{"formula": "trigonal YF₃ (yttrium fluoride)", "sg": "#165", "xc": "r2SCAN+rVV10", "elastic shear modulus [GPa]": 61, "E [GPa]": 161}
{"formula": "hexagonal Li₃RuIr₆(0001)", "sg": "#187", "case": "slab: large", "xc": "learned potential, on a structure that it relaxed and DFT didn't", "E_ads of OH (MLIP energy and geometry, no DFT relaxation) [eV]": -1.28, "E_ads of OOH (MLIP energy and geometry, no DFT relaxation) [eV]": 2.15, "ΔE_ads(OH) − ΔE_ads(OOH) predicted by a machine-learning force field (MLFF) on a structure relaxed by the MLFF rather than DFT [eV]": -3.43}